Computed values

compound	symmetry	system	theory	result
Ba2Pt6BSb	R-3m	neutral Ba vacancy, 30-atom cell	r2SCAN+SOC	average DOS within approximately ±0.4 eV of the Fermi level 0.442 states/eV per atom
Pd5Al3	Pbam	cadmium incorporated on the palladium sublattice (next to 6 Al and 7 Pd), 10% Cd substitution	r2SCAN+rVV10	average DOS within approximately ±0.4 eV of the Fermi level 0.338 states/eV per atom
L12 Pt3Ag	Pm-3m	Lu substituting for Ag, 1 in 8	DFT-HSE06	average DOS within approximately ±0.4 eV of the Fermi level 0.624 states/eV per atom
Co3Pd2CuSe8	R3m	-	optB86b-vdW	average DOS within approximately ±0.4 eV of the Fermi level 0.488 states/eV per atom
Pt3Si	Pnma	-	DFT-r2SCAN	average DOS within approximately ±0.4 eV of the Fermi level 0.297 states/eV per atom
TaIrSi	Pnma	lead incorporated on the iridium sublattice, 1/8 substitution	DFT-PBEsol	average DOS within approximately ±0.4 eV of the Fermi level 0.444 states/eV per atom
RuCo3CuAl3	P4mm	-	DFT-PBEsol	average DOS within approximately ±0.4 eV of the Fermi level 0.716 states/eV per atom; spin polarisation near the Fermi level -35.74 %; highest spin moment of any atom 1.653 Bohr magnetons
NbAsSe5	P21/m	-	DFT-r2SCAN	average DOS within approximately ±0.4 eV of the Fermi level 0.281 states/eV per atom